Computed values

UFe2Si2 (space group I4/mmm) / r2SCAN / ⟨ε2^inter⟩ (800–2500 nm): 32
Nd2ScSi2 (space group P4/mbm) / r2SCAN / imaginary part of the interband dielectric function at 0.5 eV: 26 / imaginary part of the interband dielectric function at 0.75 eV: 20 / imaginary part of the interband dielectric function at 1 eV: 19 / imaginary part of the interband dielectric function at 1.25 eV: 28 / imaginary part of the interband dielectric function at 1.5 eV: 25 / imaginary part of the interband dielectric function at 2 eV: 16
Tl2Mg3Cl8 (space group C2/m) / HSE06 / calculated smallest direct gap: 5.36 eV / calculated Eg^SOC: 4.86 eV / calculated minimum direct band gap with spin-orbit coupling: 4.97 eV
CrPaO5 (space group C2) / r2SCAN / Néel temperature: 26 K / MFA critical temperature Tc: 41 K / paramagnetic Curie temperature θp: 24 K / magnon bandwidth: 31 meV / fastest spin-wave speed: 4.9 km/s / slowest magnon speed: 2.2 km/s
Sc4FePd3 (space group P4/mmm) / r2SCAN / fractional change in magnetic moment per fractional change in volume: 2.01 / inverse volume compressibility: 103 GPa
Li2Pu2Br7 (space group P-1) / r2SCAN+rVV10 / magnetization: 0.26 T
Ca2Al3Si3O13 (space group P21/m) / r2SCAN / average Bader volume of Ca: 11.9 Å³ / average Bader volume of Al: 3.2 Å³ / average Bader volume of Si: 2.8 Å³ / average Bader volume of O: 14.1 Å³
LaRh6GeSi3 (space group P-6m2) / r2SCAN / ⟨ε2^inter⟩ (800–2500 nm): 29
Cs4KH3F2 (space group Immm) / r2SCAN+rVV10 / V/N: 27 Å³ per atom
RhPt8Al2 (space group C2/m) / r2SCAN / ⟨ε2^inter⟩ (800–2500 nm): 75
cubic TbH2 / r2SCAN / B0: 87 GPa
Ac2Ge2O7 (space group P1) / r2SCAN / average Bader volume of Ac: 21.4 Å³ / average Bader volume of Ge: 8.1 Å³ / average Bader volume of O: 15.7 Å³